Computed values

Within rev-vdW-DF2, the reaction Al(C2H5)2Cl* → Al(C2H5)Cl* + C2H5* on Al/Sc-terminated Al3Sc(111) is found to have a TS Al···C distance (bond cleavage) of 2.42 Å, a magnitude of the TS imaginary frequency with the slab atoms held fixed of 143 cm⁻¹, a net charge on the adsorbate at the saddle point (Bader partitioning) of -1.05 e and an E_ZPE(TS) − E_ZPE(IS) of -0.01 eV.